wurtzite InSb (space group P63mc, no. 186), +0.5% biaxial strain in the (11-20) plane by DFT (PBE) -> lattice strain Δd/d0 of the (11-20) planes -0.373 %
Hg4S2SeTe (space group P3m1, no. 156), -2% biaxial strain in the (11-20) plane by DFT (PBE) -> lattice strain Δd/d0 of the (11-20) planes 2.315 %